At the RPBE ΔSCF on r2SCAN+rVV10 geometries level, a surface Ru atom (bonded to 9 Ru, and to Zn of the adsorbate; 1.2 Å below the adsorbate-free surface's top heavy atom) beside reacted ZnEt2 (split into C2H5Zn (on Ru) and C2H5 (on Ru)) on (2×2)-O/Ru(0001) (0.25 ML, hcp hollow) (θ = 0.57 nm⁻²) (remark: its lab check passed, but had no case like this; other products may be lower) shows a Ru 3d5/2 binding energy (referenced to the Fermi level, calibrated to one measured line) of 279.47 eV and a Ru 3d5/2 binding energy shift relative to the substrate peak of -0.52 eV.